O2 adsorbed on Rh(111) precovered with 1.9 (Cp) per nm², 1.57 nm² cell | rev-vdW-DF2 | shortest bond from adsorbate O to surface Rh 1.99 Å | O-O bond length within the adsorbate 1.45 Å